Relaxed structures from a DFT study of Ga on Mo's site at the 1/2⟨111⟩ 71° mixed dislocation in Mo (Im-3m)

They can include metastable forms and reference structures, such as a clean host or a free molecule. Learned potentials proposed many of the starting structures, and made any amorphous part.

The defect in the dipole's cell (GaMo608), relaxed in PBEsol with the first 411 atoms held:
609
Lattice="37.2058 0 -0.4518 1.2365 31.0146 0.4354 0 0 8.1315" pbc="T T T"
Mo 25.064 1.937 -0.149
Mo 32.927 1.933 -0.083
Mo 28.993 4.07 -0.117
Mo 36.82 4.25 -0.085
Mo 21.181 4.267 -0.144
Mo 25.13 6.333 -0.12
Mo 32.86 6.316 -0.112
Mo 17.371 6.608 -0.111
Mo 28.992 8.49 -0.117
Mo 36.648 8.634 -0.127
Mo 21.357 8.67 -0.1
Mo 13.905 9.036 0.001
Mo 17.725 11.089 -0.047
Mo 14.124 13.567 0.037
Mo 17.855 15.637 0.018
Mo 10.41 11.468 0.111
Mo 10.399 15.875 0.106
Mo 6.924 9.01 0.228
Mo 6.688 13.537 0.182
Mo 22.271 30.952 0.219
Mo 3.434 6.584 0.337
Mo 3.089 11.046 0.273
Mo 30.23 30.675 0.32
Mo 3.693 2.279 0.429
Mo 7.634 4.643 0.438
Mo 38.205 30.953 0.424
Mo 7.77 0.3 0.521
Mo 15.705 0.194 0.643
Mo 11.747 2.535 0.604
Mo 19.779 2.158 0.719
Mo 15.888 4.507 0.737
Mo 11.963 6.821 0.708
Mo 27.685 1.873 0.775
Mo 35.569 2.031 0.842
Mo 31.592 4.093 0.797
Mo 23.794 4.17 0.767
Mo 27.705 6.286 0.785
Mo 35.445 6.386 0.794
Mo 19.969 6.503 0.786
Mo 31.546 8.502 0.784
Mo 23.896 8.584 0.795
Mo 16.336 8.886 0.841
Mo 20.198 10.967 0.831
Mo 16.582 13.432 0.902
Mo 5.072 28.987 0.946
Mo 9.275 9.206 1.041
Mo 12.848 11.391 0.952
Mo 9.16 13.642 1.036
Mo 12.898 15.846 0.98
Mo 16.654 17.957 0.961
Mo 9.136 18.08 1.014
Mo 5.331 20.204 1.024
Mo 12.914 20.298 0.997
Mo 16.745 22.435 0.993
Mo 9.094 22.517 1.004
Mo 5.196 24.632 0.994
Mo 12.935 24.733 1.003
Mo 16.847 26.849 1.021
Mo 9.049 26.926 0.991
Mo 12.955 29.146 1.013
Mo 5.542 11.198 1.137
Mo 5.418 15.718 1.07
Mo 20.862 28.861 1.069
Mo 24.936 30.825 1.146
Mo 6.079 6.699 1.244
Mo 1.978 8.735 1.219
Mo 2.253 4.361 1.279
Mo 32.871 30.719 1.268
Mo 2.436 0.066 1.365
Mo 6.379 2.417 1.367
Mo 36.948 28.74 1.36
Mo 10.411 0.344 1.469
Mo 10.405 4.759 1.465
Mo 18.37 0.067 1.57
Mo 22.428 2.039 1.639
Mo 14.434 2.425 1.569
Mo 30.302 1.872 1.702
Mo 26.396 4.1 1.68
Mo 34.199 4.157 1.712
Mo 18.549 4.379 1.656
Mo 30.28 6.28 1.691
Mo 22.553 6.41 1.687
Mo 14.726 6.717 1.691
Mo 26.442 8.519 1.693
Mo 34.1 8.553 1.686
Mo 18.83 8.77 1.719
Mo 22.694 10.862 1.719
Mo 15.277 11.234 1.798
Mo 19.039 13.299 1.776
Mo 19.135 17.845 1.843
Mo 11.562 9.219 1.891
Mo 11.65 13.653 1.893
Mo 7.902 15.827 1.942
Mo 15.384 15.757 1.855
Mo 11.649 18.09 1.903
Mo 15.437 20.244 1.889
Mo 7.852 20.278 1.916
Mo 19.283 22.349 1.888
Mo 3.993 22.384 1.915
Mo 11.648 22.529 1.905
Mo 7.78 24.703 1.9
Mo 15.511 24.686 1.909
Mo 3.821 26.769 1.873
Mo 19.46 26.752 1.932
Mo 11.648 26.949 1.905
Mo 7.714 29.086 1.871
Mo 15.577 29.082 1.937
Mo 7.973 11.368 1.982
Mo 4.231 13.387 2.03
Mo 4.138 17.908 1.959
Mo 23.527 28.731 1.992
Mo 0.83 6.478 2.149
Mo 4.482 8.855 2.097
Mo 0.609 10.919 2.105
Mo 27.591 30.718 2.084
Mo 1.02 2.149 2.216
Mo 4.919 4.491 2.198
Mo 8.834 6.815 2.218
Mo 35.532 30.827 2.206
Mo 5.109 0.192 2.293
Mo 9.07 2.532 2.331
Mo 13.05 0.301 2.416
Mo 17.114 2.289 2.507
Mo 13.177 4.653 2.495
Mo 25.064 1.937 2.562
Mo 32.927 1.933 2.628
Mo 28.993 4.07 2.593
Mo 36.82 4.25 2.625
Mo 21.181 4.267 2.567
Mo 25.13 6.333 2.59
Mo 32.86 6.316 2.599
Mo 17.371 6.608 2.6
Mo 28.992 8.49 2.594
Mo 36.648 8.634 2.584
Mo 21.357 8.67 2.61
Mo 13.905 9.036 2.712
Mo 17.725 11.089 2.663
Mo 14.124 13.567 2.748
Mo 17.855 15.637 2.729
Mo 2.414 28.87 2.735
Mo 10.41 11.467 2.822
Mo 10.399 15.875 2.816
Mo 6.629 18.014 2.839
Mo 14.158 18.044 2.789
Mo 17.947 20.157 2.78
Mo 10.383 20.311 2.812
Mo 6.541 22.465 2.813
Mo 14.199 22.5 2.805
Mo 18.088 24.609 2.811
Mo 10.36 24.739 2.807
Mo 6.441 26.862 2.786
Mo 14.244 26.919 2.819
Mo 10.339 29.147 2.796
Mo 6.924 9.01 2.939
Mo 6.688 13.537 2.893
Mo 18.212 28.98 2.86
Mo 22.271 30.952 2.93
Mo 3.434 6.584 3.047
Mo 3.089 11.046 2.983
Mo 30.23 30.675 3.031
Mo 3.693 2.279 3.139
Mo 7.634 4.643 3.148
Mo 38.205 30.953 3.135
Mo 7.77 0.3 3.232
Mo 11.747 2.535 3.315
Mo 15.705 0.194 3.353
Mo 19.779 2.158 3.43
Mo 15.888 4.507 3.448
Mo 11.963 6.821 3.419
Mo 27.685 1.873 3.485
Mo 31.592 4.093 3.508
Mo 23.794 4.17 3.477
Mo 27.705 6.286 3.495
Mo 35.445 6.386 3.505
Mo 19.969 6.503 3.497
Mo 31.546 8.502 3.495
Mo 23.896 8.584 3.505
Mo 20.198 10.967 3.542
Mo 35.569 2.031 3.553
Mo 16.336 8.886 3.552
Mo 16.582 13.432 3.612
Mo 12.848 11.391 3.662
Mo 9.16 13.642 3.746
Mo 12.898 15.846 3.691
Mo 16.654 17.957 3.672
Mo 9.136 18.08 3.725
Mo 5.331 20.204 3.735
Mo 12.914 20.298 3.707
Mo 16.745 22.435 3.704
Mo 9.094 22.517 3.714
Mo 5.196 24.632 3.704
Mo 12.935 24.733 3.714
Mo 16.847 26.849 3.732
Mo 9.049 26.926 3.701
Mo 5.072 28.987 3.657
Mo 12.955 29.146 3.724
Mo 9.274 9.205 3.752
Mo 5.542 11.198 3.848
Mo 5.418 15.718 3.78
Mo 20.862 28.861 3.78
Mo 1.978 8.735 3.929
Mo 24.936 30.825 3.857
Mo 2.253 4.361 3.99
Mo 6.079 6.699 3.954
Mo 32.871 30.719 3.978
Mo 2.436 0.066 4.075
Mo 6.379 2.417 4.078
Mo 36.948 28.74 4.071
Mo 10.411 0.344 4.179
Mo 10.405 4.759 4.176
Mo 18.37 0.067 4.28
Mo 22.428 2.039 4.349
Mo 14.434 2.425 4.279
Mo 30.302 1.872 4.413
Mo 26.396 4.1 4.39
Mo 34.199 4.157 4.423
Mo 18.549 4.379 4.367
Mo 30.28 6.28 4.402
Mo 22.553 6.41 4.398
Mo 14.726 6.717 4.402
Mo 26.442 8.519 4.404
Mo 34.1 8.553 4.396
Mo 18.83 8.77 4.429
Mo 22.694 10.862 4.429
Mo 15.277 11.234 4.509
Mo 19.039 13.299 4.487
Mo 11.562 9.219 4.602
Mo 11.65 13.653 4.603
Mo 15.384 15.757 4.565
Mo 19.135 17.845 4.553
Mo 11.649 18.09 4.613
Mo 15.437 20.244 4.6
Mo 7.852 20.278 4.627
Mo 19.283 22.349 4.599
Mo 3.993 22.384 4.626
Mo 11.648 22.529 4.616
Mo 7.78 24.703 4.61
Mo 15.511 24.686 4.619
Mo 3.821 26.769 4.584
Mo 19.46 26.752 4.642
Mo 11.648 26.949 4.616
Mo 7.714 29.086 4.581
Mo 15.577 29.082 4.647
Mo 7.973 11.368 4.693
Mo 4.231 13.387 4.741
Mo 7.902 15.827 4.653
Mo 4.138 17.908 4.669
Mo 23.527 28.731 4.703
Mo 4.482 8.855 4.808
Mo 0.609 10.919 4.816
Mo 27.591 30.718 4.794
Mo 1.02 2.149 4.926
Mo 4.919 4.491 4.909
Mo 0.83 6.478 4.86
Mo 8.834 6.815 4.928
Mo 35.532 30.827 4.917
Mo 5.109 0.192 5.004
Mo 9.07 2.532 5.041
Mo 13.05 0.301 5.126
Mo 17.114 2.289 5.218
Mo 13.177 4.653 5.205
Mo 25.064 1.937 5.272
Mo 32.927 1.933 5.338
Mo 28.993 4.07 5.304
Mo 36.82 4.25 5.336
Mo 21.181 4.267 5.277
Mo 25.13 6.333 5.301
Mo 32.86 6.316 5.309
Mo 17.371 6.608 5.31
Mo 28.992 8.49 5.304
Mo 36.648 8.634 5.294
Mo 21.357 8.67 5.321
Mo 13.905 9.036 5.422
Mo 17.725 11.089 5.374
Mo 17.855 15.637 5.439
Mo 2.414 28.87 5.445
Mo 10.41 11.467 5.532
Mo 14.124 13.567 5.459
Mo 10.399 15.875 5.527
Mo 14.158 18.044 5.5
Mo 17.947 20.157 5.49
Mo 10.383 20.311 5.522
Mo 6.541 22.465 5.524
Mo 14.199 22.5 5.516
Mo 18.088 24.609 5.522
Mo 10.36 24.739 5.518
Mo 6.441 26.862 5.497
Mo 14.244 26.919 5.529
Mo 10.339 29.147 5.507
Mo 6.924 9.01 5.649
Mo 6.688 13.537 5.603
Mo 6.629 18.014 5.55
Mo 18.212 28.98 5.57
Mo 22.271 30.952 5.64
Mo 3.089 11.046 5.694
Mo 30.23 30.675 5.741
Mo 3.693 2.279 5.85
Mo 3.434 6.584 5.758
Mo 38.205 30.953 5.845
Mo 7.77 0.3 5.942
Mo 7.634 4.642 5.859
Mo 11.747 2.535 6.025
Mo 15.705 0.194 6.064
Mo 19.779 2.158 6.14
Mo 11.963 6.821 6.129
Mo 27.685 1.873 6.196
Mo 31.592 4.093 6.218
Mo 23.794 4.17 6.188
Mo 15.888 4.507 6.158
Mo 27.705 6.286 6.206
Mo 35.445 6.386 6.215
Mo 19.969 6.503 6.207
Mo 31.546 8.502 6.205
Mo 23.896 8.584 6.216
Mo 35.569 2.031 6.263
Mo 16.336 8.886 6.262
Mo 20.198 10.967 6.252
Mo 16.582 13.432 6.323
Mo 12.848 11.39 6.373
Mo 12.898 15.846 6.401
Mo 16.654 17.957 6.382
Mo 9.136 18.08 6.435
Mo 5.331 20.204 6.445
Mo 12.914 20.298 6.418
Mo 16.745 22.435 6.415
Mo 9.094 22.517 6.425
Mo 5.196 24.632 6.415
Mo 12.935 24.733 6.424
Mo 16.847 26.849 6.442
Mo 9.049 26.926 6.412
Mo 5.072 28.987 6.367
Mo 12.955 29.146 6.434
Mo 9.274 9.206 6.463
Mo 9.16 13.642 6.457
Mo 5.418 15.718 6.491
Mo 20.862 28.861 6.49
Mo 1.978 8.735 6.64
Mo 5.542 11.198 6.558
Mo 24.936 30.826 6.567
Mo 2.253 4.361 6.7
Mo 6.079 6.699 6.665
Mo 32.871 30.719 6.689
Mo 2.436 0.066 6.786
Mo 6.379 2.417 6.789
Mo 36.948 28.74 6.781
Mo 10.411 0.344 6.89
Mo 10.405 4.758 6.887
Mo 18.37 0.067 6.991
Mo 14.434 2.425 6.99
Mo 30.302 1.872 7.124
Mo 22.428 2.039 7.06
Mo 26.396 4.1 7.101
Mo 34.199 4.157 7.134
Mo 18.549 4.379 7.078
Mo 30.28 6.28 7.113
Mo 22.553 6.41 7.109
Mo 14.726 6.717 7.113
Mo 26.442 8.519 7.115
Mo 34.1 8.553 7.107
Mo 18.83 8.77 7.14
Mo 22.694 10.862 7.14
Mo 15.277 11.234 7.22
Mo 19.039 13.299 7.198
Mo 11.562 9.219 7.313
Mo 11.65 13.653 7.314
Mo 15.384 15.757 7.276
Mo 19.135 17.845 7.264
Mo 11.649 18.09 7.324
Mo 15.437 20.244 7.311
Mo 7.852 20.278 7.338
Mo 19.283 22.349 7.31
Mo 3.993 22.384 7.337
Mo 11.648 22.529 7.327
Mo 7.78 24.703 7.321
Mo 15.511 24.686 7.33
Mo 3.821 26.769 7.295
Mo 11.648 26.949 7.327
Mo 7.714 29.086 7.292
Mo 7.973 11.368 7.404
Mo 7.902 15.827 7.364
Mo 4.138 17.908 7.38
Mo 19.46 26.752 7.353
Mo 23.527 28.731 7.413
Mo 15.577 29.082 7.358
Mo 4.482 8.855 7.519
Mo 0.609 10.919 7.527
Mo 4.231 13.387 7.452
Mo 27.591 30.718 7.504
Mo 1.02 2.149 7.637
Mo 4.919 4.491 7.62
Mo 0.83 6.478 7.571
Mo 8.834 6.815 7.639
Mo 35.532 30.827 7.627
Mo 5.109 0.192 7.715
Mo 13.05 0.301 7.837
Mo 9.07 2.532 7.752
Mo 17.114 2.289 7.929
Mo 13.177 4.653 7.916
Mo 14.158 18.044 8.211
Mo 17.947 20.157 8.201
Mo 10.383 20.311 8.233
Mo 6.541 22.465 8.235
Mo 14.199 22.5 8.227
Mo 18.088 24.609 8.233
Mo 10.36 24.739 8.229
Mo 6.441 26.862 8.208
Mo 14.244 26.919 8.24
Mo 2.414 28.87 8.156
Mo 10.339 29.147 8.218
Mo 6.629 18.014 8.261
Mo 18.212 28.98 8.281
Mo 36.502 13.111 -0.171
Mo 32.737 15.193 -0.151
Mo 32.789 10.741 -0.128
Mo 25.203 10.774 -0.101
Mo 28.991 12.932 -0.114
Mo 21.507 13.175 -0.054
Mo 25.261 15.265 -0.066
Mo 28.983 17.34 -0.094
Mo 21.604 17.721 0.011
Mo 25.369 19.788 -0.006
Mo 21.812 22.248 0.07
Mo 25.913 24.301 0.093
Mo 22.092 26.639 0.132
Mo 2.949 15.581 0.201
Mo 26.207 28.594 0.219
Mo 30.235 26.252 0.322
Mo 34.26 28.601 0.422
Mo 34.561 24.319 0.547
Mo 35.22 15.302 0.719
Mo 31.469 17.407 0.735
Mo 35.103 19.822 0.657
Mo 31.356 21.772 0.729
Mo 27.727 10.72 0.792
Mo 35.309 10.816 0.764
Mo 31.504 12.94 0.774
Mo 23.988 13.063 0.827
Mo 27.743 15.172 0.809
Mo 27.829 19.628 0.81
Mo 20.321 15.509 0.894
Mo 24.063 17.588 0.887
Mo 24.308 22.133 0.948
Mo 20.445 20.052 0.957
Mo 1.457 22.283 1.023
Mo 20.672 24.515 1.002
Mo 1.183 26.657 0.961
Mo 1.665 17.775 1.083
Mo 28.652 24.199 1.075
Mo 24.753 26.513 1.05
Mo 1.771 13.243 1.158
Mo 28.894 28.482 1.184
Mo 33.006 26.373 1.353
Mo 37.555 19.974 1.521
Mo 37.206 24.434 1.454
Mo 37.689 15.439 1.59
Mo 33.951 17.479 1.612
Mo 33.707 22.016 1.562
Mo 30.257 10.709 1.688
Mo 26.481 12.972 1.714
Mo 34.011 13.006 1.659
Mo 30.242 15.143 1.686
Mo 30.234 19.547 1.699
Mo 22.788 15.383 1.77
Mo 26.52 17.454 1.752
Mo 22.919 19.931 1.834
Mo 26.739 21.987 1.791
Mo 23.27 24.41 1.899
Mo 27.463 26.369 2.005
Mo 31.569 28.485 2.168
Mo 31.815 24.186 2.278
Mo 35.724 26.529 2.301
Mo 36.155 22.162 2.402
Mo 36.505 13.11 2.538
Mo 36.407 17.635 2.469
Mo 32.672 19.653 2.522
Mo 32.788 10.739 2.581
Mo 25.205 10.777 2.609
Mo 28.99 12.932 2.594
Mo 32.732 15.204 2.552
Mo 25.261 15.264 2.642
Mo 28.991 17.361 2.608
Mo 29.085 21.807 2.607
Mo 21.507 13.175 2.656
Mo 21.602 17.719 2.72
Mo 25.38 19.787 2.694
Mo 2.822 20.099 2.846
Mo 21.81 22.25 2.778
Mo 25.916 24.303 2.803
Mo 2.604 24.54 2.802
Mo 22.092 26.64 2.842
Mo 2.949 15.581 2.911
Mo 26.208 28.592 2.929
Mo 30.235 26.25 3.033
Mo 34.261 28.6 3.133
Mo 34.56 24.321 3.26
Mo 35.218 15.302 3.432
Mo 35.083 19.821 3.37
Mo 27.727 10.718 3.504
Mo 35.309 10.816 3.475
Mo 31.506 12.942 3.487
Mo 23.985 13.062 3.54
Mo 27.749 15.184 3.524
Mo 31.481 17.372 3.462
Mo 27.79 19.632 3.543
Mo 31.363 21.819 3.46
Mo 20.321 15.51 3.605
Mo 24.064 17.591 3.598
Mo 20.447 20.051 3.668
Mo 24.31 22.131 3.659
Mo 1.458 22.285 3.735
Mo 20.672 24.515 3.713
Mo 1.182 26.657 3.672
Mo 1.665 17.775 3.796
Mo 28.667 24.179 3.793
Mo 24.751 26.513 3.761
Mo 1.77 13.243 3.869
Mo 28.896 28.481 3.895
Mo 33.009 26.379 4.06
Mo 37.549 19.973 4.229
Mo 37.207 24.434 4.163
Mo 37.689 15.438 4.299
Mo 33.95 17.483 4.317
Mo 33.716 22.013 4.269
Mo 30.258 10.709 4.397
Mo 26.484 12.977 4.421
Mo 34.013 13.002 4.367
Mo 30.24 15.144 4.391
Mo 30.229 19.546 4.367
Mo 22.788 15.384 4.479
Mo 26.519 17.45 4.457
Mo 22.913 19.931 4.542
Mo 26.748 21.991 4.499
Mo 23.271 24.41 4.609
Mo 27.466 26.363 4.712
Mo 31.571 28.485 4.879
Mo 31.829 24.206 4.995
Mo 35.723 26.529 5.013
Mo 36.157 22.163 5.113
Mo 36.407 17.633 5.18
Mo 32.788 10.741 5.293
Mo 25.204 10.777 5.321
Mo 28.991 12.931 5.307
Mo 36.502 13.111 5.251
Mo 32.738 15.192 5.266
Mo 29.003 17.396 5.335
Mo 32.633 19.649 5.255
Mo 29.092 21.757 5.338
Mo 21.506 13.174 5.367
Mo 25.259 15.264 5.355
Mo 21.602 17.72 5.433
Mo 25.36 19.788 5.407
Mo 21.81 22.249 5.491
Mo 25.915 24.301 5.516
Mo 2.605 24.541 5.513
Mo 2.95 15.581 5.622
Mo 2.824 20.1 5.557
Mo 22.091 26.64 5.553
Mo 26.209 28.594 5.641
Mo 30.235 26.252 5.744
Mo 34.262 28.602 5.844
Mo 34.562 24.319 5.97
Mo 35.218 15.303 6.14
Mo 35.094 19.821 6.07
Mo 27.726 10.721 6.213
Mo 35.31 10.813 6.186
Mo 31.505 12.941 6.195
Mo 23.987 13.063 6.249
Mo 27.744 15.173 6.226
Mo 31.489 17.351 6.165
Mo 27.76 19.62 6.244
Mo 31.376 21.827 6.164
Mo 20.322 15.51 6.315
Mo 24.063 17.59 6.306
Mo 20.441 20.052 6.379
Mo 24.309 22.13 6.367
Mo 1.455 22.283 6.444
Mo 20.672 24.514 6.423
Mo 1.182 26.656 6.382
Mo 1.663 17.777 6.504
Mo 28.677 24.186 6.486
Mo 24.753 26.513 6.471
Mo 1.77 13.243 6.579
Mo 28.895 28.481 6.605
Mo 33.005 26.374 6.776
Mo 37.548 19.972 6.94
Mo 37.207 24.434 6.874
Mo 37.69 15.438 7.01
Mo 33.955 17.481 7.03
Mo 33.717 22.008 6.981
Mo 30.257 10.708 7.108
Mo 26.484 12.979 7.132
Mo 34.01 13.008 7.079
Mo 30.241 15.14 7.104
Ga 30.231 19.542 7.099
Mo 22.787 15.383 7.191
Mo 26.515 17.451 7.171
Mo 26.738 21.983 7.21
Mo 22.92 19.93 7.254
Mo 23.269 24.41 7.32
Mo 27.466 26.364 7.421
Mo 31.57 28.484 7.59
Mo 31.806 24.193 7.716
Mo 35.722 26.528 7.724
Mo 36.155 22.161 7.825
Mo 36.407 17.634 7.892
Mo 32.701 19.643 7.953
Mo 29.072 21.814 8.033
Mo 2.605 24.54 8.224
Mo 2.828 20.1 8.267
